Computed values

We ran harmonic transition-state theory on RPBE//rev-vdW-DF2 on SiCl3F(ads) → SiCl2F(ads) + Cl(ads) on Si-terminated IrSi(011) (axes b < a < c) (remark: the reactant is unbound in this method, so this means little) and found that its 200 °C forward rate constant, log10(k/s⁻¹) is 0.9, its 300 °C forward rate constant, log10(k/s⁻¹) is 2.9 and its 400 °C forward rate constant, log10(k/s⁻¹) is 4.3.

We ran B3LYP-D4/C-PCM on the first transition state in the aqueous cleavage of the Si-O bond of Si(OH)2F-OSiH3 (a cluster model of SiO2) by water (helped by NH4⁺) (3 further explicit waters, etchant at 1 mol/L, associative path; at this point: Si-O forms) and found that its Si–O distance to the leaving group is 1.616 Å, its magnitude of the imaginary frequency ν‡ is 170 cm^-1, its forming Si–O bond distance is 2.283 Å and its angle of the bond being formed to the leaving-group bond is 83 °.

When a Zn atom (neighbours O at 1.95, 1.98 and 1.99 Å; H at 1.64 Å; nearest metal Zn at 2.77 Å; 1.64 Å from the defect) at an O vacancy holding two H (charge 0; as two H on metals; the missing O was bonded to 1 In and 3 Zn; nearest metals Zn at 1.9 Å, Zn at 2.1 Å, Zn at 2.2 Å, In at 2.3 Å and Zn at 3.0 Å) in amorphous In-Zn-O with In:Zn = 1:3 is calculated with DFT-r2SCAN (remark: not checked against measurements; a learned potential made the glass; with the core hole its sign may differ), the Zn 1s XPS binding energy shift (initial-state approximation) referenced to the mean of all Zn sites in the defect-free film is 0.20 eV and the initial-state contribution to the Zn 1s binding energy shift, referenced to the same atom with no defect present is 0.35 eV.

When gas-phase abstraction from NiCl2 by CH3 to form NiCl and CH3Cl is calculated with r²SCAN-D4//ωB97X-D3(BJ) (remark: the same calculation in ωB97M-V missed its lab check on transition metals' reaction enthalpies), the enthalpy change of the reaction at 298 K is 66.5 kJ mol⁻¹.

When gaseous MoHF (name: fluorohydridomolybdenum) is calculated with ωB97M-V without VV10//ωB97X-D3(BJ) (remark: not checked against measurements), the static electronic polarizability (α_xx + α_yy + α_zz)/3 is 7.44 Å^3.

When the reaction O-H* + (O)2BCl* → (O)3B* + HCl (later ligand exchange; following O-H* + BCl3 → O-BCl2* + HCl and then O-H* + O-BCl2* → (O)2BCl* + HCl; the grafted B is bonded to two O of the surface) on amorphous SiO2 with 4.1 OH per nm² (1.45 nm² cell) is calculated with r²SCAN+rVV10 (remark: may be largely strain; one patch of a glass that a learned potential made), the zero-point correction to ΔE_rxn, to the separated products is -0.12 eV.

We ran DFT-r2SCAN on an unsupported (110) film with a thickness of 0.76 nm, made of copper (Cu) (Fm-3m) (6 atomic layers) and found that its DOS at E_F is 0.354 states/(eV atom).

When the first intermediate in the aqueous cleavage of the Y-O bond of Y(OH)2(H2O)-OSi(OH)3 (a cluster model of a silicate of Y) by F⁻ (3 further explicit waters, etchant at 1 mol/L, a path on which the metal first binds the new group; at this point: with the bond whole and a new group other than water on the metal) is calculated with B3LYP-D4/C-PCM, the Y–O distance to the leaving group is 2.298 Å, the internuclear separation R(Y–F) of the new bond is 2.140 Å and the angle between the newly formed bond and the leaving-group bond is 177 °.

We ran ωB97M-V//r²SCAN+rVV10 on Ti(OiPr)4 adsorbed on amorphous Si3N4 with 4.3 NH2 and 4.3 NH per nm² (coverage 0.43 per nm², intact) (remark: not checked against measurements; partly dissociated, with a bond stretched by over 18%; one small patch, and a learned potential made the glass; the surface is metastable, as it has a lower form; a bond of the surface opens) and found that its adsorption energy, negative when adsorption is favourable is -1.84 eV.

When (2×1)-reconstructed Si(100) carrying one H on every dimer atom and 1.7 adsorbed HCl/nm² (1.18 nm² cell) is calculated with RPBE//r²SCAN+rVV10 (remark: a rebuilt layer, which a real surface needn't reach; r2SCAN+rVV10 missed its lab check on level shifts), the ΔV_vac relative to the unmodified surface, referenced to the bulk-like potential in the slab interior is 0.36 eV.

When free-standing monolayer h-BN with a four-atom hole (one N and its three neighbours) whose 6 rim atoms each carry one H, plus one adsorbed Na atom is calculated with RPBE on r²SCAN+rVV10 geometries (remark: not checked against measurements), the penetration barrier through the sheet from the landing site is 1.26 eV.

When an O atom (neighbours Ga at 1.81 Å (which has 4 O), Zn at 1.92 Å (4 O), In at 2.23 Å (5 O); 3.45 Å from the defect) at an O vacancy (charge 0; the missing O was bonded to 2 In and 2 Zn; nearest metals In at 1.7 Å, In at 2.2 Å, Zn at 2.2 Å, Zn at 2.6 Å and In at 3.4 Å) in non-crystalline In–Ga–Zn oxide with [In]:[Ga]:[Zn] = 4:2:3 (1 eV broadening, energy scale calibrated to ZnO's measured peak) is calculated with r²SCAN with a full core hole (remark: such values missed their lab check; a learned potential made the glass), the photon energy at which the O K-edge absorption cross section first reaches 0.25 Mb is 531.72 eV, the center of mass of the O K-edge XAS spectrum between 528 and 548 eV is 538.54 eV, the O K-edge NEXAFS peak position (1st of 2) is 535.9 eV and the O K-edge XAS peak position (peak 2 of 2) is 542.9 eV.